DFT-PBE predicts that Sc$_{2}$YN$_{3}$ in C2/m, #12 (remark: doubtful: the gap is so narrow that the bands may be crossed or inverted) has a calculated lowest direct band-gap energy E$_{dir}$ of 0.753 eV.
rev-vdW-DF2 gives GaP in P6$_{3}$/mmc, #194 a calculated lowest direct band-gap energy E$_{dir}$ of 0.856 eV. In the lab, GaP (F-43m) shows a smallest direct gap of 2.9 eV.
HSE06@PBE predicts that ZrHfO$_{4}$ in P$\bar{4}$m2, #115 (+3.6% shear strain between [001] and [110]) has a calculated lowest direct band-gap energy E$_{dir}$ of 6.420 eV.
DFT-r2SCAN gives FeB$_{2}$ in Pnma, #62 (+2% biaxial strain in the (010) plane) a calculated lowest direct band-gap energy E$_{dir}$ of 0.669 eV.
DFT-HSE06 predicts that TiCaO$_{3}$ in P4mm, #99 has a calculated lowest direct band-gap energy E$_{dir}$ of 4.527 eV. In experiments on TiCaO3 (orthorhombic perovskite, Pnma), the smallest direct gap is 3.5 eV (Gamma-Gamma, approximate).
DFT-HSE06 predicts that Mo$_{3}$WS$_{8}$ in Pmm2, #25 has a calculated lowest direct band-gap energy E$_{dir}$ of 2.038 eV.
WC predicts that ScSbO$_{3}$ in R$\bar{3}$, #148 has a calculated lowest direct band-gap energy E$_{dir}$ of 2.918 eV.
DFT-HSE06 gives GeSi3 in P3m1 (-1% biaxial strain in the (10-10) plane) a calculated lowest direct band-gap energy E$_{dir}$ of 1.178 eV.